We ran MACE-MPA-0 (machine-learned potential) on LaPt4In (F-43m) (+0.5% biaxial strain in the (001) plane) and found that its strain energy is 0.480 meV atom⁻¹ and its half-trace of the in-plane stress tensor (compression negative) is 0.785 GPa.
We ran MACE-MPA-0 (machine-learned potential) on zinc aluminate spinel (Fd3̄m, No. 227) (+1.5% biaxial strain in the (001) plane) and found that its strain energy is 3.496 meV atom⁻¹ and its half-trace of the in-plane stress tensor (compression negative) is 3.751 GPa.
We ran PET-MAD-S 1.6 (machine-learned potential) on Mg2Cu5 (I4/mmm) (+1.5% biaxial strain in the (001) plane) and found that its strain energy is 1.451 meV atom⁻¹ and its half-trace of the in-plane stress tensor (compression negative) is 1.176 GPa.
When chalcopyrite copper indium diselenide (I4̄2d, No. 122) (+1% uniaxial strain along [001]) is calculated with PET-OMAD-S (machine-learned potential), the strain energy is 0.222 meV atom⁻¹ and the uniaxial stress (+ tensile, − compressive) is 0.314 GPa.